First-principles data

Q: What does DFT (r2SCAN) give for In3AlAs4 (Fmm2)?
A: The directionally averaged hole effective mass (harmonic mean) is 0.115 m0.

Q: What does WC give for V4Co4SiGe3 (P-43m) (remark: doubtful)?
A: The directionally averaged hole effective mass (harmonic mean) is 1.401 m0.

Q: What does DFT (PBEsol) give for PbCuF4 (C2/m) (remark: doubtful)?
A: The directionally averaged hole effective mass (harmonic mean) is 1.948 m0.

Q: What does TASK give for Ac2SiI2 (C2/m) (remark: doubtful)?
A: The directionally averaged hole effective mass (harmonic mean) is 0.780 m0.

Q: What does DFT (PBEsol) give for Ga3Al2NP4 (Cm)?
A: The directionally averaged hole effective mass (harmonic mean) is 0.261 m0, the G_VRH is 54.09 GPa, the VRH-averaged elastic modulus E is 136.5 GPa, the ν (Hill average) is 0.262 and the empirically estimated Vickers hardness is 8.167 GPa.

Task: estimate the SCAN result for a freestanding sheet of Bi2Sb2STe5 (Cm) (1 layer).
Answer: directionally averaged hole effective mass (harmonic mean) 0.413 m0

Q: What does MS0 give for NaLiTiF6 (P312) (remark: doubtful)?
A: The directionally averaged hole effective mass (harmonic mean) is 3.283 m0.

Q: What does DFT (r2SCAN) give for Al3Ga2NP4 (Imm2)?
A: The directionally averaged hole effective mass (harmonic mean) is 0.410 m0 and the formation energy referenced to the Imm2 phases of Ga5NP4 and Al5NP4 is 24.44 meV per atom.

Task: estimate the rVV10 result for a freestanding sheet of LiH2N (C2/c) (2 layers).
Answer: directionally averaged hole effective mass (harmonic mean) 0.968 m0

Q: What does DFT (PBEsol) give for CdHgZn2Te4 (I-4)?
A: The directionally averaged hole effective mass (harmonic mean) is 0.106 m0, the G_VRH is 18.56 GPa, the VRH-averaged elastic modulus E is 49.06 GPa, the max. Γ phonon freq. (computed cell) is 183.3 cm-1, the formation energy referenced to the I-42d phases of HgZnTe2 and CdZnTe2 is 0.589 meV per atom and the ν (Hill average) is 0.322.

Q: What does rVV10 give for Ge3Cl8 (P21/c)?
A: The directionally averaged hole effective mass (harmonic mean) is 1.578 m0, the G_VRH is 8.88 GPa, the VRH-averaged elastic modulus E is 23.16 GPa, the max. Γ phonon freq. (computed cell) is 304.6 cm-1 and the ν (Hill average) is 0.304.

Task: estimate the DFT (r2SCAN) result for CsKLiSb (P21/m).
Answer: directionally averaged hole effective mass (harmonic mean) 3.571 m0 and formation energy referenced to the Cmcm phases of K2LiSb and Cs2LiSb -2.907 meV per atom

Q: What does DFT (r2SCAN) give for La2Sc2O4SeS (Amm2) (remark: doubtful)?
A: The directionally averaged hole effective mass (harmonic mean) is 0.669 m0.

Task: estimate the DFT (LDA) result for AgCuHgSiS4 (I-4) (remark: doubtful: the gap is so narrow that the bands may be inverted).
Answer: directionally averaged hole effective mass (harmonic mean) 0.229 m0

Q: What does DFT (PBEsol) give for CsSnFBr2 (P21/m) (remark: doubtful)?
A: The directionally averaged hole effective mass (harmonic mean) is 0.957 m0.

Task: estimate the DFT (r2SCAN) result for K2SrCr2O8 (R-3m) (remark: doubtful).
Answer: directionally averaged hole effective mass (harmonic mean) 2.662 m0

Q: What does HSE06+D3(BJ) give for Al4Se3S3 (Cm)?
A: The directionally averaged hole effective mass (harmonic mean) is 0.704 m0, the G_VRH is 26.10 GPa, the VRH-averaged elastic modulus E is 66.37 GPa, the max. Γ phonon freq. (computed cell) is 506.9 cm-1, the formation energy referenced to the Cmc21 phases of Al2S3 and Al2Se3 is 13.62 meV per atom and the ν (Hill average) is 0.271.

Task: estimate the DFT (r2SCAN) result for Al3In3P2As3Sb (Pmm2).
Answer: directionally averaged hole effective mass (harmonic mean) 0.304 m0, G_VRH 36.05 GPa, VRH-averaged elastic modulus E 91.65 GPa, formation energy referenced to the Pmm2 phases of In6P2As3Sb and Al6P2As3Sb 16.93 meV per atom, ν (Hill average) 0.271 and empirically estimated Vickers hardness 5.444 GPa

Task: estimate the DFT (PBEsol) result for ThTlAuSeS2 (Cmcm).
Answer: directionally averaged hole effective mass (harmonic mean) 0.703 m0, median photon energy of the optical transitions 4.101 eV and formation energy referenced to the Cmcm phases of ThTlAuSe3 and ThTlAuS3 2.004 meV per atom

Task: estimate the DFT (r2SCAN) result for MgZn5STe3Se2 (Pm).
Answer: directionally averaged hole effective mass (harmonic mean) 0.295 m0 and formation energy referenced to the Pm phases of MgZn5SSe5 and MgZn5STe5 20.56 meV per atom

Task: estimate the DFT (r2SCAN) result for BaSr3S4 (P63/mmc).
Answer: directionally averaged hole effective mass (harmonic mean) 0.520 m0 and formation energy referenced to the P63/mmc phases of BaS and SrS 23.05 meV per atom

Task: estimate the DFT (PBEsol) result for Lu2Sc2InN5 (C2).
Answer: directionally averaged hole effective mass (harmonic mean) 0.434 m0

Task: estimate the DFT (r2SCAN) result for PbSn5Te6 (C2/m) (remark: doubtful: the gap is so narrow that the bands may be inverted).
Answer: directionally averaged hole effective mass (harmonic mean) 0.038 m0

Task: estimate the r2SCAN+D3(BJ) result for Hf2S3Se (Pm).
Answer: directionally averaged hole effective mass (harmonic mean) 0.352 m0

Task: estimate the DFT (PBEsol) result for RaBi2O6 (C2/m) (remark: doubtful).
Answer: directionally averaged hole effective mass (harmonic mean) 1.885 m0

Q: What does DFT (PBEsol) give for B2NP (Pmc21)?
A: The directionally averaged hole effective mass (harmonic mean) is 0.267 m0, the G_VRH is 217.0 GPa, the VRH-averaged elastic modulus E is 497.9 GPa, the ν (Hill average) is 0.147 and the empirically estimated Vickers hardness is 32.77 GPa.

Task: estimate the rVV10 result for a freestanding sheet of AlGeTe3 (P-31m) (2 layers).
Answer: directionally averaged hole effective mass (harmonic mean) 0.239 m0

Q: What does r2SCAN+D3(BJ) give for a freestanding sheet of CdCl2 (R-3m) (1 layer) (remark: doubtful)?
A: The directionally averaged hole effective mass (harmonic mean) is 1.109 m0.

Task: estimate the DFT (r2SCAN) result for TlInCdGeSe4 (I222).
Answer: directionally averaged hole effective mass (harmonic mean) 0.572 m0

Q: What does DFT (r2SCAN) give for BaSrPd2Te2 (Pc)?
A: The directionally averaged hole effective mass (harmonic mean) is 0.450 m0 and the formation energy referenced to the I41md phases of BaPdTe and SrPdTe is 6.764 meV per atom.

Q: What does optB86b-vdW give for ZrS2 (R-3m)?
A: The directionally averaged hole effective mass (harmonic mean) is 0.769 m0.

Q: What does HSE12 give for BaSr2CaO4 (P4/mmm)?
A: The directionally averaged hole effective mass (harmonic mean) is 0.796 m0.